DFT results

compound & symmetry & functional & index of refraction computed with r²SCAN & r2SCAN birefringence & expt. \\
\hline
ThCuKS$_{3}$ & No. 63 & r2SCAN, on the structure from HSEsol, of the electrons alone, at long wavelengths & 2.280 & 0.474 & - \\
rock-salt GaN & Fm-3m & r2SCAN, on the structure from r2SCANh, of the electrons alone, at long wavelengths & 2.685 & 0.000 & GaN (P63mc): refractive index 2.29 (300 K, infrared) \\
IrSeI & No. 216 & r2SCAN, on the structure from r2SCAN+D4, of the electrons alone & 2.999 & 0.000 & - \\
Zn$_{2}$MgP$_{2}$ & No. 137 & r2SCAN, on the structure from HSEsol, of the electrons alone, at long wavelengths & 2.982 & 0.002 & - \\
CuB9N9I & P-6 & r2SCAN, on the structure from r2SCAN+rVV10, of the electrons alone, at long wavelengths & 2.039 & 0.544 & - \\